Simulation summary

| formula | symmetry | system | method | remark | surface energy [J/m2] |
|---|---|---|---|---|---|
| InGa3S5 | R32 | (11-20) slab | r2SCAN+rVV10 | may be polar | 0.3 |
| YGeS | P4/nmm | (102) slab | r2SCAN+rVV10 | - | 0.8 |
| NiPb | P4/nmm | (001) slab | r2SCAN | - | 0.2 |
| antiperovskite La3AlN | Pm-3m | (211) surface | r2SCAN | - | 1.0 |
| alpha-lead orthovanadate | - | (001) slab | r2SCAN | - | 0.2 |
| V2Mo4N7 | P6_3mc | (0001) slab | r2SCAN | - | 1.9 |
| Fe3B4 | Immm | (110) slab | r2SCAN | - | 2.1 |
| Hg3Cd8MoTe8Se4 | Cm | (100) slab | r2SCAN+rVV10 | - | 0.3 |
| Pt3Ga2Si4 | Pmmn | (031) surface | r2SCAN | - | 1.0 |
| Rb2Ga2Se3 | C2/m | (021) slab | r2SCAN+rVV10 | - | 0.4 |
| Nd2Ti2O7 (neodymium dititanate) | Fd-3m | (110) slab | r2SCAN | - | 1.1 |
| CdZnO2 | Pna2_1 | (100) slab | r2SCAN | - | 1.0 |
| Zr2CdO | P6_3/mmc | (10-10) slab | r2SCAN | - | 1.2 |
| CuHgBeAlTe4 | P222_1 | (010) slab | r2SCAN+rVV10 | - | 0.5 |
| LiAgZn4Al2O8 | P21 | (20-1) surface | r2SCAN | - | 0.9 |
| Ni4N (tetranickel nitride) | Pm-3m | (210) slab | RPBE | - | 1.5 |
| Sr3P2O | P4/mbm | (100) slab | r2SCAN | - | 0.7 |
| Mn9Cu2Al5 | P4mm | (100) slab | r2SCAN | - | 1.7 |
| double perovskite Ba2MgMoO6 | - | (111) slab | r2SCAN+U | - | 1.2 |
| LiSbTe2 | P-3m1 | (01-13) slab | r2SCAN+rVV10 | - | 0.4 |
| Ti4Fe3Co | R-3m | (10-11) slab | r2SCAN | - | 2.7 |
| hibonite (calcium hexaaluminate) | - | (10-10) slab | r2SCAN | - | 2.1 |
| La3Si | Cmcm | (101) slab | r2SCAN | - | 0.8 |
| Ba2BiInSe5 | Pnma | (011) slab | r2SCAN+rVV10 | - | 0.3 |
| Hf3AlN | Cmcm | (011) slab | r2SCAN | - | 2.1 |
| BiInTeO6 | P312 | (11-22) slab | r2SCAN+rVV10 | - | 1.1 |
| CaBe2Ge2-type PrNi2As2 | - | (112) slab, spin-restricted | r2SCAN | - | 1.0 |
| ferroelectric lithium tantalate | - | (01-15) slab | r2SCAN | - | 1.4 |
| Lu7SnW11SbO48 | P1 | (010) slab | r2SCAN | - | 0.5 |
| ThTe4 | I422 | (301) slab | r2SCAN+rVV10 | perhaps lowered by a distortion | 0.5 |
| CaYGaGeO6 | Pm | (100) slab | r2SCAN | - | 1.5 |
| Ti5C4O2 | P-3m1 | (0001) slab | r2SCAN | - | 0.1 |